Q: What does r²SCAN give for Ga₂Y (space group P6/mmm, hexagonal)?
A: The r2SCAN electron-phonon resistivity at 300 K in the lowest-resistivity direction is 23.10 micro-ohm cm, the resistivity ratio of the least conductive to the most conductive direction at the r2SCAN level is 2, the Ziman resistivity ρ_e-ph at T = 77 K (r²SCAN) is 5.55 micro-ohm cm, the phonon-limited (1/ρ)(dρ/dT) at T = 300 K from r2SCAN is 0.35 % per K, the τ_Drude (300 K, r2SCAN) is 7.7 fs and the Drude plasma frequency calculated with r2SCAN is 4.78 eV.

Q: What does r²SCAN give for LaGa2Al2 (space group I4/mmm)?
A: The r2SCAN electron-phonon resistivity at 300 K in the lowest-resistivity direction is 15.91 micro-ohm cm and the electronic contribution to the thermal conductivity at 300 K is 35 W m-1 K-1.

Q: What does r²SCAN give for Be₃Ni₅H (space group P4/mmm, tetragonal)?
A: The r2SCAN electron-phonon resistivity at 300 K in the lowest-resistivity direction is 6.34 micro-ohm cm, the resistivity ratio of the least conductive to the most conductive direction at the r2SCAN level is 1.45, the phonon contribution to the electrical resistivity at 77 K (Ziman formula) is 0.63 micro-ohm cm, the phonon-limited (1/ρ)(dρ/dT) at T = 300 K from r2SCAN is 0.463 % per K, the τ_Drude (300 K, r2SCAN) is 28.9 fs and the Drude plasma frequency calculated with r2SCAN is 4.89 eV.

Q: What does r²SCAN give for PtSrN (space group P4₂/mmc, tetragonal)?
A: The r2SCAN electron-phonon resistivity at 300 K in the lowest-resistivity direction is 3.29 micro-ohm cm, the resistivity ratio of the least conductive to the most conductive direction at the r2SCAN level is 29.97, the Ziman resistivity ρ_e-ph at T = 77 K (r²SCAN) is 0.69 micro-ohm cm, the phonon-limited (1/ρ)(dρ/dT) at T = 300 K from r2SCAN is 0.43 % per K, the τ_Drude(300 K) is 45.4 fs and the Drude plasma frequency calculated with r2SCAN is 4.71 eV.

Q: What does r²SCAN give for InY₃Br₃ (space group Pm-3m, cubic)?
A: The r2SCAN electron-phonon resistivity at 300 K in the lowest-resistivity direction is 38.17 micro-ohm cm, the resistivity ratio of the least conductive to the most conductive direction at the r2SCAN level is 1, the phonon contribution to the electrical resistivity at 77 K (Ziman formula) is 6.87 micro-ohm cm, the phonon-limited (1/ρ)(dρ/dT) at T = 300 K from r2SCAN is 0.35 % per K, the τ_Drude (300 K, r2SCAN) is 17.9 fs and the Drude plasma frequency calculated with r2SCAN is 2.68 eV.

Task: estimate the r²SCAN result for ThNi2H2 (space group P6/mmm).
Answer: r2SCAN electron-phonon resistivity at 300 K in the lowest-resistivity direction 12.54 micro-ohm cm

Q: What does r²SCAN give for NaCl-type ScS?
A: The r2SCAN electron-phonon resistivity at 300 K in the lowest-resistivity direction is 33.05 micro-ohm cm, the resistivity ratio of the least conductive to the most conductive direction at the r2SCAN level is 1, the Ziman resistivity ρ_e-ph at T = 77 K (r²SCAN) is 5.64 micro-ohm cm, the phonon-limited (1/ρ)(dρ/dT) at T = 300 K from r2SCAN is 0.36 % per K, the τ_Drude (300 K, r2SCAN) is 3.3 fs and the Drude plasma frequency calculated with r2SCAN is 6.70 eV.

Q: What does r²SCAN give for AlPdLi₂ (space group F-43m, cubic)?
A: The r2SCAN electron-phonon resistivity at 300 K in the lowest-resistivity direction is 7.62 micro-ohm cm, the resistivity ratio of the least conductive to the most conductive direction at the r2SCAN level is 1, the Ziman resistivity ρ_e-ph at T = 77 K (r²SCAN) is 1.05 micro-ohm cm, the relative temperature coefficient of the electron-phonon resistivity, d(ln ρ)/dT, at 300 K is 0.39 % per K, the τ_Drude (300 K, r2SCAN) is 11.0 fs and the Drude plasma frequency calculated with r2SCAN is 7.62 eV.

Q: What does r²SCAN give for Ga₂NiCa (space group Cmcm, orthorhombic)?
A: The r2SCAN electron-phonon resistivity at 300 K in the lowest-resistivity direction is 13.07 micro-ohm cm, the resistivity ratio of the least conductive to the most conductive direction at the r2SCAN level is 2.56, the Ziman resistivity ρ_e-ph at T = 77 K (r²SCAN) is 3.03 micro-ohm cm, the phonon-limited (1/ρ)(dρ/dT) at T = 300 K from r2SCAN is 0.356 % per K, the τ_Drude (300 K, r2SCAN) is 10.9 fs and the Drude plasma frequency calculated with r2SCAN is 5.03 eV.

Q: What does r²SCAN give for BaPdGa3 (space group Cmcm)?
A: The r2SCAN electron-phonon resistivity at 300 K in the lowest-resistivity direction is 24.61 micro-ohm cm, the resistivity ratio of the least conductive to the most conductive direction at the r2SCAN level is 1.58, the Ziman resistivity ρ_e-ph at T = 77 K (r²SCAN) is 5.30 micro-ohm cm, the phonon-limited (1/ρ)(dρ/dT) at T = 300 K from r2SCAN is 0.35 % per K, the τ_Drude (300 K, r2SCAN) is 10.9 fs and the Drude plasma frequency calculated with r2SCAN is 4.00 eV.

Q: What does r²SCAN give for Y₂ON (space group R-3m, rhombohedral)?
A: The r2SCAN electron-phonon resistivity at 300 K in the lowest-resistivity direction is 14.21 micro-ohm cm, the resistivity ratio of the least conductive to the most conductive direction at the r2SCAN level is 1.16, the Ziman resistivity ρ_e-ph at T = 77 K (r²SCAN) is 0.94 micro-ohm cm, the phonon-limited (1/ρ)(dρ/dT) at T = 300 K from r2SCAN is 0.44 % per K, the τ_Drude (300 K, r2SCAN) is 9.7 fs and the Drude plasma frequency calculated with r2SCAN is 5.83 eV.

Task: estimate the r²SCAN result for 1H-CaAlSi (space group P-6m2).
Answer: r2SCAN electron-phonon resistivity at 300 K in the lowest-resistivity direction 36.24 micro-ohm cm, resistivity ratio of the least conductive to the most conductive direction at the r2SCAN level 3.18, Ziman resistivity ρ_e-ph at T = 77 K (r²SCAN) 9.40 micro-ohm cm, phonon-limited (1/ρ)(dρ/dT) at T = 300 K from r2SCAN 0.35 % per K, τ_Drude (300 K, r2SCAN) 5.5 fs and Drude plasma frequency calculated with r2SCAN 4.34 eV

Task: estimate the r²SCAN result for Th3Al2Si3H (space group P-62m).
Answer: r2SCAN electron-phonon resistivity at 300 K in the lowest-resistivity direction 35.34 micro-ohm cm, resistivity ratio of the least conductive to the most conductive direction at the r2SCAN level 1.33, Ziman resistivity ρ_e-ph at T = 77 K (r²SCAN) 6.32 micro-ohm cm, relative temperature coefficient of the electron-phonon resistivity, d(ln ρ)/dT, at 300 K 0.38 % per K, τ_Drude (300 K, r2SCAN) 11.4 fs and Drude plasma frequency calculated with r2SCAN 3.18 eV

Q: What does r²SCAN give for CsCl-type LuPd (space group Pm-3m)?
A: The r2SCAN electron-phonon resistivity at 300 K in the lowest-resistivity direction is 7.96 micro-ohm cm, the resistivity ratio of the least conductive to the most conductive direction at the r2SCAN level is 1, the Ziman resistivity ρ_e-ph at T = 77 K (r²SCAN) is 1.73 micro-ohm cm, the phonon-limited (1/ρ)(dρ/dT) at T = 300 K from r2SCAN is 0.34 % per K, the τ_Drude(300 K) is 12.0 fs and the Drude plasma frequency calculated with r2SCAN is 7.15 eV.

Task: estimate the r²SCAN result for RuLaSi₃ (space group I4mm, tetragonal).
Answer: r2SCAN electron-phonon resistivity at 300 K in the lowest-resistivity direction 20.64 micro-ohm cm, resistivity ratio of the least conductive to the most conductive direction at the r2SCAN level 1.55, Ziman resistivity ρ_e-ph at T = 77 K (r²SCAN) 3.37 micro-ohm cm, phonon-limited (1/ρ)(dρ/dT) at T = 300 K from r2SCAN 0.382 % per K, τ_Drude (300 K, r2SCAN) 9.9 fs and Drude plasma frequency calculated with r2SCAN 4.28 eV

Task: estimate the r²SCAN result for perovskite AlSc₃N.
Answer: r2SCAN electron-phonon resistivity at 300 K in the lowest-resistivity direction 22.66 micro-ohm cm, resistivity ratio of the least conductive to the most conductive direction at the r2SCAN level 1, Ziman resistivity ρ_e-ph at T = 77 K (r²SCAN) 1.74 micro-ohm cm, phonon-limited (1/ρ)(dρ/dT) at T = 300 K from r2SCAN 0.418 % per K, τ_Drude (300 K, r2SCAN) 22.5 fs and Drude plasma frequency calculated with r2SCAN 3.10 eV